{"formula": "InGa3N4", "sg": "P3m1", "xc": "r2SCAN", "largest linear electro-optic coefficient [pm/V]": 1.39, "largest product of the cubed refractive index and the Pockels coefficient [pm/V]": 20.9, "maximum n³r/ε with ε along the applied field [pm/V]": 1.92}
{"formula": "monoclinic Cu2SiS3", "xc": "r2SCAN", "largest linear electro-optic coefficient [pm/V]": 6.44, "largest product of the cubed refractive index and the Pockels coefficient [pm/V]": 157, "maximum n³r/ε with ε along the applied field [pm/V]": 13.6}
{"formula": "Al2SbAs", "sg": "P-4m2", "xc": "r2SCAN and r2SCAN+rVV10", "largest linear electro-optic coefficient [pm/V]": 1.27, "largest product of the cubed refractive index and the Pockels coefficient [pm/V]": 36.4, "maximum n³r/ε with ε along the applied field [pm/V]": 3.29}
{"formula": "La2Ag2O2SeS", "sg": "P4mm", "xc": "r2SCAN", "largest linear electro-optic coefficient [pm/V]": 0.90, "largest product of the cubed refractive index and the Pockels coefficient [pm/V]": 14.0, "maximum n³r/ε with ε along the applied field [pm/V]": 0.88}
{"formula": "18H-SiC", "sg": "P3m1", "xc": "r2SCAN", "largest linear electro-optic coefficient [pm/V]": 0.29, "largest product of the cubed refractive index and the Pockels coefficient [pm/V]": 4.99, "maximum n³r/ε with ε along the applied field [pm/V]": 0.51}
{"formula": "Ag2MgSiS4", "sg": "I-42m", "xc": "r2SCAN", "largest linear electro-optic coefficient [pm/V]": 1.64, "largest product of the cubed refractive index and the Pockels coefficient [pm/V]": 20.4, "maximum n³r/ε with ε along the applied field [pm/V]": 2.63}
{"formula": "Zn2SiO5", "sg": "Imm2", "xc": "r2SCAN", "largest linear electro-optic coefficient [pm/V]": 0.61, "largest product of the cubed refractive index and the Pockels coefficient [pm/V]": 3.02, "maximum n³r/ε with ε along the applied field [pm/V]": 0.56}
{"formula": "NaZnSiO3(OH)", "sg": "P2_12_12_1", "xc": "r2SCAN", "largest linear electro-optic coefficient [pm/V]": 0.05, "largest product of the cubed refractive index and the Pockels coefficient [pm/V]": 0.21, "maximum n³r/ε with ε along the applied field [pm/V]": 0.03}
{"formula": "BiScO3", "sg": "R3m", "xc": "r2SCAN", "largest linear electro-optic coefficient [pm/V]": 7.68, "largest product of the cubed refractive index and the Pockels coefficient [pm/V]": 78.0, "maximum n³r/ε with ε along the applied field [pm/V]": 6.66}
{"formula": "MgZnSeS", "sg": "R3m", "xc": "r2SCAN", "largest linear electro-optic coefficient [pm/V]": 1.60, "largest product of the cubed refractive index and the Pockels coefficient [pm/V]": 18.0, "maximum n³r/ε with ε along the applied field [pm/V]": 2.30}
{"formula": "NbOBr2", "sg": "C2", "xc": "r2SCAN and r2SCAN+rVV10", "largest linear electro-optic coefficient [pm/V]": 40.0, "largest product of the cubed refractive index and the Pockels coefficient [pm/V]": 489, "maximum n³r/ε with ε along the applied field [pm/V]": 27.8}
{"formula": "Li2CdGeS4", "sg": "Pmn2_1", "xc": "r2SCAN", "largest linear electro-optic coefficient [pm/V]": 1.97, "largest product of the cubed refractive index and the Pockels coefficient [pm/V]": 19.5, "maximum n³r/ε with ε along the applied field [pm/V]": 2.54}